DFT results

r²SCAN gives the neutral Ta vacancy in Co<sub>2</sub>Ta (No. 166) (under +1% of biaxial strain in the (111) plane, 24-atom cell, Co-rich) (remark: doubtful) an E<sub>f</sub> of 2.12 eV.
r²SCAN+D4 predicts that a neutral H interstitial in Al2S3 (R-3c) (40-atom cell, S-rich) has an E<sub>f</sub> of 2.47 eV.
AM05 predicts that a neutral W-on-Mo antisite in ordered W<sub>0.5</sub>Mo<sub>0.5</sub>Si<sub>2</sub> (No. 65) (36-atom cell, from the pure elements) (remark: doubtful: it includes the strain energy of another functional's geometry) has an E<sub>f</sub> of 0.45 eV.
r²SCAN predicts that the neutral Cd vacancy (site 2 of 2) in Cd<sub>2</sub>Hg<sub>3</sub>MgTe<sub>6</sub> (No. 156) (36-atom cell, from the pure elements) has an E<sub>f</sub> of 2.69 eV.
r²SCAN gives the neutral W vacancy (next to 8 Ge and 2 Si) in GeSiW (No. 8) (36-atom cell, from the pure elements) an E<sub>f</sub> of 1.79 eV.
GGA-PBE gives a neutral native Ga interstitial in ordered LiGa<sub>0.5</sub>Al<sub>0.5</sub>Ge (No. 160) (24-atom cell, from the pure elements) (remark: doubtful) an E<sub>f</sub> of 1.42 eV.
RPBE predicts that the neutral Si vacancy in ordered Ge<sub>0.75</sub>Si<sub>0.25</sub> (No. 166) (72-atom cell, Si-rich) (remark: doubtful: it includes the strain energy of another functional's geometry) has an E<sub>f</sub> of 2.03 eV.
PET-OMat-S+D3(BJ) (machine-learned potential) predicts that a neutral Zn vacancy in wurtzite ZnS (P63mc) (under -1% of biaxial strain in the (0001) plane, 36-atom cell, Zn-rich) has an E<sub>f</sub> of 4.17 eV.
PET-MAD-S 1.6 (machine-learned potential) predicts that neutral N in an interstitial position in cubic Laves phase Pd<sub>2</sub>Sr (24-atom cell, Pd-rich) has an E<sub>f</sub> of 1.18 eV.
GGA-PBE predicts that a neutral P vacancy in Mg4P2Se (P4/mmm) (28-atom cell, from the pure elements) has an E<sub>f</sub> of 0.14 eV.
r²SCAN predicts that neutral O in an interstitial position in C15 Cu<sub>2</sub>Mg (24-atom cell, Cu-rich) has an E<sub>f</sub> of -2.14 eV.
PET-OMat-S+D3(BJ) (machine-learned potential) predicts that a neutral Se-on-S antisite in ordered Hf<sub>0.5</sub>Zr<sub>0.5</sub>S<sub>0.5</sub>Se<sub>1.5</sub> (No. 156) (under +0.75% of biaxial strain in the (0001) plane, 24-atom cell, from the pure elements) has an E<sub>f</sub> of 0.49 eV.
r²SCAN predicts that the neutral Ir vacancy (site 1 of 2) in Ir<sub>3</sub>Pa (No. 123) (under +2.4% of biaxial strain in the (001) plane, 32-atom cell, Ir-rich) (remark: doubtful: it includes the strain energy of another functional's geometry) has an E<sub>f</sub> of 1.96 eV.
DFT-LDA predicts that the neutral K vacancy in KPSn (No. 186) (24-atom cell, from the pure elements) (remark: doubtful: it includes the strain energy of another functional's geometry) has an E<sub>f</sub> of 1.96 eV.
r²SCAN predicts that a neutral Be-on-Zn antisite in BeSe<sub>2</sub>Zn (No. 160) (28-atom cell, from the pure elements) has an E<sub>f</sub> of -0.29 eV.
GGA-PBE gives the neutral O vacancy in ilmenite CdO<sub>3</sub>Sn (30-atom cell, from the pure elements) an E<sub>f</sub> of 3.32 eV.
MACE-MPA-0 (machine-learned potential) gives the neutral Hg vacancy in ordered Cd<sub>0.5</sub>Hg<sub>0.5</sub>Te (No. 160) (28-atom cell, from the pure elements) an E<sub>f</sub> of 0.82 eV.
revPBE predicts that the neutral Hf vacancy in ordered Hf<sub>0.5</sub>Zr<sub>0.5</sub>O<sub>2</sub> (No. 11) (24-atom cell, from the pure elements) (remark: doubtful: it includes the strain energy of another functional's geometry) has an E<sub>f</sub> of 15.43 eV.
SevenNet-0 (machine-learned potential) predicts that a neutral Si vacancy in Si2P2S (Cmc21) (30-atom cell, from the pure elements) has an E<sub>f</sub> of 2.30 eV.
GGA-PBEsol predicts that the neutral Ge vacancy (site 6 of 7) in ordered Ge<sub>0.7</sub>Si<sub>0.3</sub> (No. 8) (30-atom cell, Si-rich) (remark: doubtful) has an E<sub>f</sub> of 2.53 eV.
MS2 predicts that a neutral Pt-on-Pd antisite in Ir<sub>2</sub>PdPtSi<sub>4</sub> (No. 6) (32-atom cell, from the pure elements) (remark: doubtful: it includes the strain energy of another functional's geometry) has an E<sub>f</sub> of -0.32 eV.
r²SCAN predicts that the neutral Mo vacancy in AlBMo MAB phase (No. 63) (30-atom cell, from the pure elements) has an E<sub>f</sub> of 2.87 eV.
MACE-MPA-0+D3(BJ) (machine-learned potential) predicts that a neutral P-on-S antisite in BPS<sub>4</sub> (No. 23) (under +2.4% of biaxial strain in the (001) plane, 36-atom cell, from the pure elements) has an E<sub>f</sub> of 1.61 eV.
GGA-PBE predicts that the neutral In vacancy (4-fold site) in BaIn<sub>2</sub>O<sub>5</sub>Sr (No. 9) (36-atom cell, from the pure elements) has an E<sub>f</sub> of 6.71 eV.